AgAuCa2Co2Ge4 in C222, No. 21 by DFT (PBEsol) (remark: not the ground state) → energy of mixing ΔE_mix (reference states: CaCoAuGe2 and CaCoAgGe2, both in space group I-4m2) -0.772 meV per atom, ν_VRH 0.311, polycrystalline longitudinal sound velocity 4.427 km/s, S-wave velocity of the polycrystalline material 2.316 km/s, θD^el 295.3 K